Simulation summary

At the PBEsol level, trigonal KSrBiI₆ (space group P312) shows a one-third of the trace of the high-frequency dielectric tensor of 4.078, a static refractive index n(0) averaged over directions of 2.019 and an optical birefringence (extraordinary minus ordinary) of -0.077.
At the PBEsol level, AuPt3 (space group Pmmm) shows a calculated electronic band gap of 0.00 eV.
According to LDA, tetragonal Ti₂Pd₂Zn₂InAl (space group P4̄m2) has an average DOS within approximately ±0.2 eV of the Fermi level of 0.498 states/eV per atom.
At the r2SCAN level, rhombohedral Li₂MgZnN₂ (space group R3m) shows a mean atomic volume of 9.9 Å³/atom.